First-principles data

[PBEsol] rhombohedral CaHfO₂ (space group R3m, rhombohedral): me* = 0.78 m₀
[PBE] RbZnScN2 (space group P-4m2): me* = 0.28 m₀
[PBE+D3(BJ)] tetragonal O₂SnZn (space group P4mm, tetragonal) (remark: doubtful): me* = 0.32 m₀
[PBEsol] tetragonal AlGa₂P₃ (space group I-4m2, tetragonal) (remark: doubtful): me* = 0.36 m₀
[GFN1-xTB (tight binding)] monoclinic HfO₈Ti₃ (space group P2/m, monoclinic), -1.5% biaxial strain in the (001) plane: me* = 1.41 m₀
[PBEsol] SnSiO4 (space group C2221), +1% biaxial strain in the (001) plane: me* = 0.54 m₀
[PBE] MgSe (space group P63mc): me* = 0.19 m₀
[PBEsol] Cu2SnWO6 (space group R-3): me* = 0.91 m₀
[revPBE] cubic Li₈OS₃ (space group Pm-3m, cubic): me* = 0.47 m₀
[rSCAN] BiSbSeTe₂, freestanding sheet, +4% biaxial strain in its plane: me* = 0.10 m₀
[PBE] cubic AlIn₃P₄ (space group P-43m, cubic): me* = 0.09 m₀
[LDA] trigonal Al₂GaSb₃ (space group P3m1, trigonal): me* = 0.06 m₀
[LDA] BiAlO3 (space group R3m), +1% biaxial strain in the (0001) plane: me* = 0.26 m₀
[optB88-vdW] cubic AuCs (space group Pm-3m, cubic), -2.25% uniaxial strain along [111]: me* = 0.22 m₀
[PBE] Y3In2N5 (space group R-3m): me* = 0.32 m₀
[PBEsol] 21R-SiC (space group R3m), -2% biaxial strain in the (0001) plane: me* = 0.50 m₀ [experimental value: unstrained SiC (alpha, wurtzite, P63mc): electron mass 0.6 m_e (300 K)]
[r2SCAN+D3(BJ)-ATM] monoclinic CdO₃Sn₂ (space group C2/m, monoclinic), +2.4% uniaxial strain along [010]: me* = 0.50 m₀
[optB88-vdW] rhombohedral Mg₇S₄Se₃ (space group R3m, rhombohedral): me* = 0.23 m₀
[PBE] trigonal AgCl₂Na (space group P3m1, trigonal): me* = 0.39 m₀
[GLLB-SC] SiGe (space group C2/m), +1.5% biaxial strain in the (100) plane (remark: doubtful): me* = 0.12 m₀
[PBEsol] orthorhombic PtRb₂S₂ (space group Immm, orthorhombic), -3.6% uniaxial strain along [100]: me* = 0.66 m₀
[PBEsol] HfZrO4 (space group Pban): me* = 0.82 m₀
[BLYP] rhombohedral In₂O₆SrTi (space group R32, rhombohedral), on the lattice of SrLa2TiO6: me* = 0.41 m₀
[r2SCAN] monoclinic As₅Ga₃In₂ (space group C2, monoclinic): me* = 0.04 m₀